| Formula | Case | Method | Remark | Result |
|---|---|---|---|---|
| a free-standing (101) film of 6 cation layers cut from tetragonal (P42/nmc) ZrO2 | indexed on a 3.6 × 3.6 × 5.2 Å cell, 1×2 cell, bare, doped with 2 Y for Zr and 1 O vacancy per 91 Å² cell, dopants in the outermost cation layer | LDA on r2SCAN+rVV10 geometries | not checked against measurements | dopant solution energy (bixbyite Y₂O₃ consumed, monoclinic ZrO₂ formed) -0.751 eV per Y; doping-induced change in the vacuum level difference (dopant-side surface minus opposite surface) -0.38 eV |
| unsupported 6-cation-layer HfO₂ (101) slab cleaved from the tetragonal P42/nmc phase | indexed on a 3.6 × 3.6 × 5.2 Å cell, 1×2 cell, bare, doped with 2 Y for Hf and 1 O vacancy per 89 Å² cell, dopants in the outermost cation layer | PBEsol on r2SCAN+rVV10 geometries | not checked against measurements; the doped film is only metastable | dopant solution energy (bixbyite Y₂O₃ consumed, monoclinic HfO₂ formed) -0.976 eV per Y; doping-induced change in the vacuum level difference (dopant-side surface minus opposite surface) -0.15 eV |